rock-salt SrSe, +1.2% [001] uniaxial strain / GW (G0W0 from PBE) / calculated E_g (direct): 4.110 eV [observed: unstrained SrSe (NaCl type, Fm-3m): smallest direct gap = 4.47 eV (single crystal, 2 K, direct gap at X point)]